With r2SCAN+rVV10, we obtain for the etch step (*NH)SiF2(CH3) + HCl(g) → *NH2 + SiClF2(CH3)(g) (HCl breaking the last Si-N back bond) on low-cristobalite SiO₂(101) carrying 4.9 single silanol (≡Si–OH) sites per nm² (cell area 1.63 nm²) (remark: this method missed its lab check on barriers; a higher saddle may lie on the way; the saddle covers only a later part of the step; the saddle covers only part of the step) an energy barrier for the back reaction from the adsorbed product complex of 0.54 eV.
Calculations on the ligand transfer O* + MoF6 → O-MoF5* + F*, which hands F to a top Mg atom (originally bonded to 5 O) on MgO (100) surface, no adsorbates (1.41 nm² supercell) with HSE06-D3(BJ)//r2SCAN+rVV10 (remark: not checked against measurements; a higher saddle may lie on the way; a lower path may exist; includes a rearrangement of the surface; its electronic state is in doubt; the path was followed in a higher electronic state) yield an E_a,rev of 0.15 eV.
Calculations on a Si dangling bond (backed by three Si) near the interface of Al2O3 on Si(001) (0.5 Å into the Si from interface 2, the lower (001) face of Si against Al2O3, total charge 0, reaction: Si• + NH3 → Si-NH2 + H) with RPBE (remark: one path at one site in one model; the bonds that change differ from those named; the end is hardly a minimum; the products have a lower arrangement; no saddle lies above both ends; not checked against measurements) yield an activation energy of the reverse reaction of 0.00 eV.
With HSE06-D3(BJ)//r2SCAN+rVV10 with a ωB97M-V cluster correction, we obtain for the reaction GeH3* + H* → GeH2* + H2(g) (elimination from an adsorbed fragment; the group's H leaves with the other site's H) at two bonded surface atoms (Ge-GeH3 and Ge-H) on otherwise H-terminated Ge(110) (1.36 nm² supercell) (remark: not checked against measurements; other bonds change too) a reverse barrier height with respect to the products in their adsorbed state of 0.42 eV.
With HSE06-D3(BJ)//r2SCAN+rVV10, we obtain for the etch step (*Si)2(*SiCl)Si• + Cl2(g) → (*Si)2(*SiCl)SiCl + Cl(g) (the dangling bond taking Cl from Cl2) on Cl-terminated Si(100)-(2×1) (one Cl per dimer atom) (cell area 1.18 nm²) (remark: this method missed its lab check on barriers; a higher saddle may lie on the way; a state is metallic, and so sensitive to the k-mesh; its electronic state is in doubt; semilocal DFT tends to lower or remove radicals' barriers; the by-product is still bonded) an energy barrier for the back reaction from the adsorbed product complex of 2.44 eV and an overall reaction barrier, taken as the greatest climb from any state to a later one on the energy profile including desorption of 0.81 eV.
With RPBE//r2SCAN+rVV10, we obtain for the reaction O-WF5* + H2O → O-WF4(OH)* + HF (co-reactant's ligand exchange; following O-H* + WF6 → O-WF5* + HF; the grafted W is bonded to one O of the surface) on hydroxylated α-Al₂O₃(0001), with 15.3 bridging OH per nm² (cell area 1.37 nm²) (remark: r2SCAN+rVV10 missed its lab check on barriers; other bonds change too) a back-reaction barrier from the surface-bound products of 0.99 eV.
With DFT-HSE06, we obtain for an N vacancy near the interface of Al2O3 on Al0.25Ga0.75N(0001) (0.9 Å into the Al0.25Ga0.75N from interface 2, the N face, (000-1), of Al0.25Ga0.75N against Al2O3, total charge +2, reaction: H in the N vacancy → the vacancy + H on a nearby anion) (remark: one path at one site in one model; the products have a lower arrangement; not checked against measurements) an activation energy of the reverse reaction of 0.37 eV and an energy change of the reaction (products minus reactants) of 1.58 eV.
Calculations on the reaction (O)2Zr(NMe2)2* + H2O → (O)2Zr(NMe2)(OH)* + HNMe2 (co-reactant's ligand exchange; following O-H* + Zr(NMe2)4 → O-Zr(NMe2)3* + HNMe2 and then O-H* + O-Zr(NMe2)3* → (O)2Zr(NMe2)2* + HNMe2; the grafted Zr is bonded to four O of the surface) on hydroxylated monoclinic ZrO₂(-111) surface with a bridging OH density of 4.5 nm⁻² (1.33 nm² supercell) with HSE06-D3(BJ)//r2SCAN+rVV10 (remark: r2SCAN+rVV10 missed its lab check on barriers; a higher saddle may lie on the way; the saddle covers only a later part of the step; the saddle covers only part of the step) yield a reverse activation energy from an intermediate of 0.31 eV.
Calculations on a Ge-centred dangling bond with Si₂Ge back-bonds near the SiO₂/Si₀.₅Ge₀.₅(001) interface with Si₀.₅Ge₀.₅ at its own relaxed lattice constant (0.5 Å into the Si0.5Ge0.5 from interface 2, total charge 0, reaction: Ge• + NH3 → Ge-NH2 + H) with LC-ωPBE (remark: one path at one site in one model; the bonds that change differ from those named; the released atom ends up bonded, not free; not checked against measurements) yield an activation energy of the reverse reaction of 0.70 eV.
Calculations on the ligand transfer F* + AlCl(CH3)2 → CH3* + AlFCl(CH3), which hands CH3 to a top In atom (originally bonded to 3 O and 3 F; already with 2 CH3 in place of as many F; already 2.7 Å from its original site) on fluorinated bixbyite In₂O₃(111) with 3.4 F/nm² (1.78 nm² supercell) with r2SCAN+rVV10 (remark: this method missed its lab check on barriers; other bonds change too; the barrier may be largely the molecule's release from another site) yield an energy barrier of the back reaction from the adsorbed products of 1.30 eV.
Calculations on the etch step *TiCl3 + HCl(g) → *TiCl3-Cl + H (on 1 Cl) (HCl splitting its H-Cl bond; once the site has reacted with 3 HCl) on bare TiO₂ anatase (001) (1.28 nm² supercell) with r2SCAN+rVV10 (remark: not checked against measurements; a barrierless path may exist; a higher saddle may lie on the way; other bonds change too; the product isn't quite the equation's; the saddle covers only a later part of the step; the saddle covers only part of the step; the surface is metastable, as it has a lower form) yield an E_a,rev of 0.31 eV.
Calculations on a threefold-coordinated Si with two Si and one O neighbours and a dangling bond, near the SiO₂/Si(001) interface (model 3) (0.7 Å into the Si from interface 2, total charge -1, reaction: Si-H + H in a bond of the channel → bare Si + H2) with HISS (remark: one path at one site in one model; the bonds that change differ from those named; the climb out of an intermediate well exceeds this barrier; more than one step, with one saddle converged; the products have a lower arrangement; the same calculation in HSE06 missed its lab check) yield an activation energy of the reverse reaction of 0.26 eV.
Calculations on the reaction SiH4(g) → SiH3* + H* (dissociative adsorption) at two atoms of one trimer (bare As and bare As) on bare InAs(111)B-(2×2) (1.92 nm² supercell) with r2SCAN+rVV10 (remark: this method missed its lab check on barriers; other bonds change too) yield a reverse reaction barrier of 0.63 eV.
With r2SCAN+rVV10, we obtain for the etch step (*N)SiF3 + H(g) → *N• + SiHF3(g) (H• breaking the last Si-N back bond, from the Si side; once the site has reacted with 2 HF) on β-Si₃N₄(0001) with a mixed termination of 6.0 NH₂ nm⁻² and 6.0 NH nm⁻² (cell area 1.50 nm²) (remark: this method missed its lab check on barriers; a lower path may exist; any barrier to the etchant's arrival is left out; semilocal DFT tends to lower or remove radicals' barriers; the saddle covers only a later part of the step; the saddle covers only part of the step) an energy barrier for the back reaction from the adsorbed product complex of 0.27 eV.
With RPBE//r2SCAN+rVV10, we obtain for the etch step *Ga + *OH + HCl(g) → *Ga-Cl + H2O(g) (HCl turning OH into H2O) on GaAs(110) with OH singly bound to each top Ga and H singly bound to each top As (1.35 nm² supercell) (remark: not checked against measurements; a higher saddle may lie on the way; the saddle covers only a later part of the step; the saddle covers only part of the step; the surface is metastable, as it has a lower form) an energy barrier of the back reaction from the adsorbed products of 0.78 eV.
Calculations on the reaction O-Zr(NEtMe)3* + H2O → O-Zr(NEtMe)2(OH)* + HNEtMe (co-reactant's ligand exchange; following O-H* + Zr(NEtMe)4 → O-Zr(NEtMe)3* + HNEtMe; the grafted Zr is bonded to one O and one OH of the surface) on hydroxylated hexagonal La2O3(0001), with 10.0 OH per nm² (1.20 nm² cell) with RPBE//r2SCAN+rVV10 (remark: r2SCAN+rVV10 missed its lab check on barriers; a higher saddle may lie on the way; the barrier may be largely the molecule's release from another site; the saddle covers only a later part of the step; the saddle covers only part of the step) yield a reverse barrier height with respect to the products in their adsorbed state of 1.05 eV.
Calculations on the ligand transfer F* + SiHCl3 → Cl* + SiHFCl2, which hands Cl to a top Zn atom (originally bonded to 4 F and 1 O) on F-terminated wurtzite ZnO(10-10) with 11.9 F/nm² (1.34 nm² supercell) with HSE06-D3(BJ)//r2SCAN+rVV10 (remark: r2SCAN+rVV10 missed its lab check on barriers; a higher saddle may lie on the way; the by-product is still bonded; the saddle covers only a later part of the step; the saddle covers only part of the step; the surface is metastable, as it has a lower form) yield an energy barrier of the back reaction from the adsorbed products of 0.14 eV.
Calculations on the etch step (*Si)Ge(OH)3 + H2O(g) + H2O(g) → *SiH + Ge(OH)4(g) + H2O(g) (H2O breaking the last Ge-Si back bond, with a second H2O as the proton's relay; once the site has reacted with 2 H2O) on H-covered Si₀.₅Ge₀.₅(100) surface (2×1, 1 H on each dimer atom) (Ge site with initial Ge-O bond lengths of 1.78, 1.79 and 1.80 Å and Ge-Si of 2.40 Å, cleavage of the 2.40 Å bond, 1.22 nm² surface cell) with HSE06-D3(BJ)//r2SCAN+rVV10 with a ωB97M-V cluster correction (remark: r2SCAN+rVV10 missed its lab check on barriers; may include the relief of strain in an etched pit; one random arrangement of the alloy; the relay never takes the proton) yield an energy barrier for the back reaction from the adsorbed product complex of 2.12 eV.
With RPBE, we obtain for an N dangling bond (backed by two Si) near the interface of Si3N4 on Si(001) (3.0 Å into the amorphous Si3N4 from interface 1, total charge 0, reaction: N-H + H′2 → N-H′ + HH′) (remark: one path at one site in one model; the products have a lower arrangement; not checked against measurements) an activation energy of the reverse reaction of 1.57 eV and an energy change of the reaction (products minus reactants) of 0.44 eV.
With r2SCAN+rVV10, we obtain for a Si-centred dangling bond with three O neighbours near the interface between nitrided SiO₂ and Si₀.₇₅Ge₀.₂₅(110) strained to Si (6.1 Å into the amorphous SiO2 from interface 1, total charge 0, reaction: Si• + HF → Si-F + H) (remark: one path at one site in one model; the released atom ends up bonded, not free; not checked against measurements) an activation energy of the reverse reaction of 2.60 eV.
With HSE06-D3(BJ)//r2SCAN+rVV10, we obtain for the etch step *GaF + *N + HF(g) + HF(g) → *GaF-F + *N-H + HF(g) (HF splitting its H-F bond over GaF and N, with a second HF as the proton's relay) on (10-10) face of GaN with one F adsorbed on each topmost Ga site and one H on each topmost N site (cell area 0.99 nm²) (remark: not checked against measurements; a higher saddle may lie on the way; a lower path may exist; the molecule first splits at other atoms; the saddle covers only a later part of the step; the saddle covers only part of the step) an energy barrier for the back reaction from the adsorbed product complex of 1.01 eV.
With r2SCAN+rVV10, we obtain for the reaction O-SiH(NMe2)2* + H2O → O-SiH(NMe2)(OH)* + HNMe2 (co-reactant's ligand exchange; following O-H* + SiH(NMe2)3 → O-SiH(NMe2)2* + HNMe2; the grafted Si is bonded to one O of the surface) on hydroxylated m-HfO₂(-111) with 2.3 terminal and 2.3 bridging OH per nm² (cell area 1.31 nm²) (remark: this method missed its lab check on barriers; a higher saddle may lie on the way; the barrier may be largely the molecule's release from another site; the by-product is still bonded) a back-reaction barrier from the surface-bound products of 0.60 eV.
Calculations on a dangling bond of Ge3≡Ge• type near the Ge(001)/GeO₂ interface (1.5 Å into the Ge from interface 2, total charge 0, reaction: Ge• + H2O → Ge-OH + H) with DFT-r2SCAN (remark: one path at one site in one model; the end is hardly a minimum; the climb out of an intermediate well exceeds this barrier; more than one step, with one saddle converged; not checked against measurements) yield an activation energy of the reverse reaction of 0.01 eV.
Calculations on a C dangling bond (backed by three Si, a C adatom over a second-layer C) near the interface of nitrided SiO2 on the polar faces of 4H-SiC (0.5 Å into the amorphous SiO2 from interface 1, the Si face, (0001), of 4H-SiC against nitrided SiO2, total charge 0, reaction: C-H → bare C + H in a nearby bond) with RPBE (remark: one path at one site in one model; the climb out of an intermediate well exceeds this barrier; more than one step, with one saddle converged; a lower spin state wasn't relaxed; the same calculation in HSE06 missed its lab check) yield an activation energy of the reverse reaction of 0.40 eV.